Calculated properties

1. ordered ZnTe0.75Se0.25 (space group P-43m): DFT (r2SCAN) directional harmonic mean hole mass ⟨1/mh*⟩⁻¹ 0.234 m_e
2. Ga4P3N (space group P-43m): DFT-PBE average volume per atom 18.3 A^3/atom
3. Ba2LaSbO6 (space group R-3): GW (G₀W₀@PBEsol) calculated minimum direct band gap 5.954 eV
4. Sn3STe2 (space group P-3m1): DFT-PBE (remark: without LO-TO splitting) highest optical phonon frequency at Γ 172 cm-1
5. ZrVW (space group Imma): DFT-PBE maximum first-shell bond length around zirconium 3.255 angstrom
6. In2Ni2Ga2O9 (space group Pbam): PBE+U maximum site-projected spin moment 1.510 μB
7. MgCr6Al2GaAs3 (space group P-6m2), +0.5% biaxial strain parallel to (0001): TPSS density of states N(E) averaged over approximately EF ± 0.4 eV 0.690 states/eV per atom
8. Zr2HfN3 (space group P-3m1): rev-vdW-DF2 density of states N(E) averaged over approximately EF ± 0.2 eV 0.303 states/eV per atom
9. WZ aluminum arsenide: DFT-PBE lowest zone-centre optic mode frequency (negative when imaginary) 70.73 cm-1, mean clamped-ion dielectric constant 9.489; vs expt.: AlAs (sphalerite, F-43m): electronic permittivity 8.16 (extrapolated to high frequency)
10. Sc2Ni2N3I3 (space group P-6m2): PET-OMat-S (machine-learned potential) (remark: without LO-TO splitting) highest optical phonon frequency at Γ 423 cm-1
11. MgPb2TeO6 (space group Fm-3m): DFT-PBEsol lowest zone-centre optic mode frequency (negative when imaginary) -117.3 cm-1
12. BiScO3 (space group Pnma), +3% uniaxial strain along [100]: DFT-PBEsol effective mass of electrons 0.54 m_e
13. ordered In0.6Ga0.4As (space group I-4m2): HSE03 calculated minimum direct band gap 0.202 eV
14. Ge9Si (space group R3m): Tersoff (force field) shear modulus (VRH average) 57.82 GPa, Young's modulus (Voigt–Reuss–Hill average) 139.0 GPa, elastic stiffness coefficient c11 160.6 GPa, elastic stiffness coefficient c12 40.03 GPa, elastic stiffness coefficient c13 32.91 GPa, elastic stiffness coefficient c33 167.3 GPa
15. silicon carbide (SiC) (space group P-6m2): RPBE density of states N(E) averaged over approximately EF ± 0.2 eV 0.288 states/eV per atom, ⟨vF⟩ 10.79 10⁵ m/s, relative energy vs. the P3m1 polymorph 1298 meV per atom
16. PbCdSeTe (space group R3m), uniaxial [0001] strain of +1.6%: PET-OMat-S (machine-learned potential) average volume per atom 29.5 A^3/atom